Simulation summary

- alpha-ZrSi (Pnma), (110) surface, 5.0 Å film: r²SCAN+SOC DOS within ~0.2 eV of EF 0.465 states/eV per atom